Computed values

Task: estimate the r²SCAN+rVV10//rev-vdW-DF2 result for the reaction cyclo[CCH2CH2CHCHCHCH2CH]* → cyclo[CCCH2CH2CHCHCHCH2]* + H* on Rh(211) (remark: the same calculation in rev-vdW-DF2 missed its lab check; the slab's lower magnetic state isn't used).
Answer: activation energy from the adsorbed reactant 0.28 eV

Q: What does RPBE//rev-vdW-DF2 give for the reaction CCHCHCHO* → CCHCHCO* + H* on Ru(10-11)?
A: The activation energy from the adsorbed reactant is 0.37 eV.

Q: What does rev-vdW-DF2 give for the bond scission of adsorbed CH3CH2O that gives CH3CHO* and H* on molybdenum (110) (remark: this method missed its lab check)?
A: The activation energy from the adsorbed reactant is 0.80 eV.

Task: estimate the r²SCAN+rVV10//rev-vdW-DF2 result for the reaction Ir(acac)(CO)* → Ir(acac)* + CO* on Ir(211) (acac: acetylacetonate) (remark: the same calculation in rev-vdW-DF2 missed its lab check).
Answer: activation energy from the adsorbed reactant 0.15 eV

Q: What does rev-vdW-DF2 give for the reaction AlBrCl3* → AlBrCl2* + Cl* on Al/Sc-terminated Al3Sc(111) (remark: this method missed its lab check)?
A: The activation energy from the adsorbed reactant is 0.28 eV.

Q: What does r²SCAN+rVV10//rev-vdW-DF2 give for the reaction Ti(CH3)2Cp2* → Ti(cyclo[CCHCHCHCH])(CH3)2(Cp)* + H* on Si-terminated C49-TiSi2(021) (axes a < c < b) (remark: the same calculation in rev-vdW-DF2 missed its lab check; the barrier may be far too high, as the path may not begin at the reactant's lowest pose)?
A: The activation energy from the adsorbed reactant is 1.60 eV and the transition-state energy relative to the gas-phase reactant is 0.19 eV.

Task: estimate the RPBE//rev-vdW-DF2 result for the reaction SiH3SiH2* → SiH3* + SiH2* on W(110) (remark: an adsorbate has partly split; the path may rise further; the barrier may be far too high, as the path may not begin at the reactant's lowest pose; only an estimate, as no saddle converged; further bonds break past the saddle).
Answer: activation energy from the adsorbed reactant 2.12 eV

Q: What does RPBE//rev-vdW-DF2 give for the surface reaction Si3H8(a) → SiH3SiH2SiH2(a) + H(a) on the Si termination of hexagonal MoSi2(10-11) (remark: the saddle has no imaginary mode on a rigid slab; the saddle is mainly another motion than the bond's breaking; the reactant is unbound in this method, so this means little)?
A: The activation energy from the adsorbed reactant is 0.46 eV.

Q: What does r²SCAN+rVV10//rev-vdW-DF2 give for the reaction CCCHCHCHO* → CHCHCHCC* + O* on Cu(111) (remark: the same calculation in rev-vdW-DF2 missed its lab check)?
A: The activation energy from the adsorbed reactant is 1.40 eV.

Q: What does RPBE//rev-vdW-DF2 give for the dissociation of Al(CH3CH(CH2)CH3)2(acac)* into Al(CH3CH(CH2)CH3)(acac)* and CH3CH(CH2)CH3* on Al/Rh-terminated RhAl(110) (acac: acetylacetonate) (remark: only an estimate, as no saddle converged; the reactant is unbound in this method, so this means little)?
A: The activation energy from the adsorbed reactant is 0.60 eV.

Q: What does rev-vdW-DF2 give for the reaction MoN* → Mo* + N* on Mo/N-terminated β-Mo2N(001) (remark: this method missed its lab check; the saddle has no imaginary mode on a rigid slab; the barrier may be too low, as DFT didn't follow the whole path)?
A: The activation energy from the adsorbed reactant is 1.04 eV.

Q: What does optB88-vdW//rev-vdW-DF2 give for splitting of Ti(C2H4)F3* into TiF3* and C2H4* on Al-terminated γ-TiAl(110) (remark: the same calculation in rev-vdW-DF2 missed its lab check)?
A: The activation energy from the adsorbed reactant is 0.81 eV.

Task: estimate the rev-vdW-DF2 result for CF3C(O)CC(CF)O* → CC(O)CC(CF3)O* + F* on the Al-terminated θ-CuAl2(001) surface (remark: this method missed its lab check; the surface itself rearranges).
Answer: activation energy from the adsorbed reactant 0.31 eV

Q: What does r²SCAN+rVV10//rev-vdW-DF2 give for bond cleavage in SiH2CH3* yielding CH3* and SiH2* on the Sc/Si-terminated (010) facet of ScSi (axes chosen so that c < a < b) (remark: the same calculation in rev-vdW-DF2 missed its lab check; the program warned about an electronic state)?
A: The activation energy from the adsorbed reactant is 0.69 eV.

Q: What does r²SCAN+rVV10//rev-vdW-DF2 give for Ru(PF3)4(ads) → Ru(PF3)3(ads) + PF3(ads) on RuAl(100) with Al termination (remark: the same calculation in rev-vdW-DF2 missed its lab check)?
A: The activation energy from the adsorbed reactant is 1.26 eV.

Task: estimate the RPBE//rev-vdW-DF2 result for the reaction SiHF2* → SiHF* + F* on Si-terminated NbSi2(10-12).
Answer: activation energy from the adsorbed reactant 0.45 eV

Q: What does optB88-vdW//rev-vdW-DF2 give for *Ta(NH3)F3 → *Ta(NH2)(HF)F2 on ε-TaN(10-11) (N-terminated) (remark: the same calculation in rev-vdW-DF2 missed its lab check; the saddle has no imaginary mode on a rigid slab; a lower path, on which other bonds change too, may exist)?
A: The activation energy from the adsorbed reactant is 2.00 eV.

Task: estimate the r²SCAN+rVV10//rev-vdW-DF2 result for the reaction Ta(N(CH3)2)2* → Ta(N(CH3)2)* + N(CH3)2* on Si-terminated TaSi2(10-12) (remark: the same calculation in rev-vdW-DF2 missed its lab check).
Answer: activation energy from the adsorbed reactant 0.66 eV

Q: What does RPBE//rev-vdW-DF2 give for the decomposition of chemisorbed or physisorbed CH2C(N)NH to surface-bound CH2C(N)N and H on Ni/Si-terminated NiSi(111) (remark: the surface itself rearranges)?
A: The activation energy from the adsorbed reactant is 1.52 eV.

Task: estimate the RPBE//rev-vdW-DF2 result for the dissociation of adsorbed PO into adsorbed O and P on Co/Si-terminated CoSi(100).
Answer: activation energy from the adsorbed reactant 0.23 eV

Q: What does r²SCAN+rVV10//rev-vdW-DF2 give for SiH2OC(CH3)(CHC(CH3)(O))* → acac* + SiH2* on the Si-terminated NiSi2(111) surface (acac: acetylacetonate) (remark: the same calculation in rev-vdW-DF2 missed its lab check)?
A: The activation energy from the adsorbed reactant is 1.28 eV.

Task: estimate the r²SCAN+rVV10//rev-vdW-DF2 result for the elementary step SiH3Cl* → SiH2Cl* + H* on the Si-terminated (011) surface of MnP-type RhSi (axes b < a < c) (remark: the same calculation in rev-vdW-DF2 missed its lab check).
Answer: activation energy from the adsorbed reactant 0.20 eV and transition-state energy relative to the gas-phase reactant -0.49 eV

Task: estimate the RPBE//rev-vdW-DF2 result for SiH3SiHSiH3(ads) → SiH3SiH(ads) + SiH3(ads) on CoSi2(111) with Si termination (remark: a bond is so stretched that an adsorbate may be little more than its pieces; the saddle has no imaginary mode on a rigid slab).
Answer: activation energy from the adsorbed reactant 0.20 eV

Q: What does optB88-vdW//rev-vdW-DF2 give for the reaction Ni(Cp)* → Ni* + (Cp)* on Al/Ni-terminated NiAl(110) precovered with 12.8 Al per nm² (0.94 nm² cell) (remark: the same calculation in rev-vdW-DF2 missed its lab check on clean surfaces' barriers; the barrier may be too high, as the path starts above the reactants' lowest state; the saddle is mainly another motion than the bond's breaking)?
A: The activation energy from the adsorbed reactant is 0.97 eV.